compound & symmetry & case & theory & remark & result \\
\hline
Al2 Cu1 & I4/mcm, no. 140 & Ir$_{Al}$ & PBEsol on r²SCAN geometries & not checked against measurements & defect formation energy of dissolved Ir, chemical potentials fixed by bulk Ir and bulk Al -0.19 eV \\
C1 Ti1 & Fm$\bar{3}$m, no. 225 & Ni$_{i}$ & optB86b-vdW on r²SCAN geometries & not checked against measurements & heat of solution of Ni from bulk nickel 5.04 eV \\
N1 Zr1 & Fm$\bar{3}$m, no. 225 & H trapped at a vacancy of Zr, Zr vacancy creation plus H insertion beside 1 N, chemical potentials set by H$_{2}$ gas and pure zirconium & RPBE on rescaled r²SCAN geometries & not checked against measurements & dissolution energy neglecting zero-point vibrations 3.09 eV; impurity solution energy after r2SCAN zero-point correction 3.23 eV \\
amorphous carbon hydrogenated to 36 at.% H (model composition C$_{96}$H$_{54}$) & - & one CO2 molecule, min.-energy site, 1 cell, d(center–nearest atom) = 2.8 Å in pristine glass, min. contact d(O···H) = 2.45 Å & r²SCAN+rVV10 & not checked against measurements; the glass is a bond-switching model; for the intact gas, which may also react with the glass & gas insertion energy E$_{ins}$ (w.r.t. the free gas, negative for binding) -0.52 eV; zero-point energy correction to the solution energy 0.02 eV \\
interstitial metal atom, La, in a-SiN:H with hydrogen concentration of 20 at.% & - & net charge +2, Fermi energy at midgap, cell average over ground-state sites & DD-PBE0 on r²SCAN geometries & not checked against measurements; the glass is a bond-switching model; charge or spin leaves the guest in some cells; the guest binds to a flaw of the glass in some cells; this method may prefer other sites & E$_{sol}$ (ref. free La atom) -4.96 eV \\
amorphous SiO$_{2}$ containing one OH for every six silicon atoms (simulated as Si$_{36}$O$_{75}$H$_{6}$) & - & one NH3 molecule, min.-energy site, 1 cell, d(center–nearest atom) = 2.4 Å in pristine glass, min. contact d(N···H) = 1.62 Å & PBE0-D3(BJ) on r²SCAN+rVV10 geometries & not checked against measurements; the glass is a bond-switching model & gas insertion energy E$_{ins}$ (w.r.t. the free gas, negative for binding) -0.83 eV \\
TiAl3 & I4/mmm & Cu on Ti's site & RPBE on r²SCAN geometries & not checked against measurements & defect formation energy of dissolved Cu, chemical potentials fixed by bulk Cu and bulk Ti 1.86 eV \\
Ni2 Si1 & Pnma, no. 62 & C trapped at a vacancy of Si, C coordinated by 6 Ni, vacancy formation energy included, referenced to diamond and elemental Si & r²SCAN+rVV10 on rescaled r²SCAN geometries & not checked against measurements & dissolution energy neglecting zero-point vibrations 3.52 eV \\
single interstitial Tl atom in a-Si$_{3}$N$_{4}$ & - & net charge +3, Fermi energy at midgap, cell average over ground-state sites & HSE06 on r²SCAN geometries & not checked against measurements; a learned potential made the glass; charge or spin leaves the guest in some cells; the guest binds to a flaw of the glass in some cells & E$_{sol}$ (ref. free Tl atom) 3.14 eV \\
P-doped amorphous SiO2 (PSG) with eight Si atoms for every P atom (simulation cell Si$_{32}$P$_{4}$O$_{74}$) & - & one NO molecule, min.-energy site, 1 cell, d(center–nearest atom) = 2.73 Å in pristine glass, min. contact d(N···O) = 2.63 Å & rev-vdW-DF2 on r²SCAN+rVV10 geometries & not checked against measurements; the glass is a bond-switching model; the search can miss sites where the gas takes an electron or reacts & gas insertion energy E$_{ins}$ (w.r.t. the free gas, negative for binding) -0.24 eV \\
VN & P-6m2 & interstitial Co & r2SCAN meta-GGA & not checked against measurements & heat of solution of Co from bulk cobalt 7.44 eV \\
single interstitial Bi atom in a-SiO$_{2}$ & - & net charge +1, Fermi energy at midgap, cell average over ground-state sites & r2SCAN meta-GGA & not checked against measurements; a learned potential made the glass & formation energy with μ_Bi = E(bulk Bi) 2.60 eV; E$_{sol}$ (ref. free Bi atom) 0.32 eV \\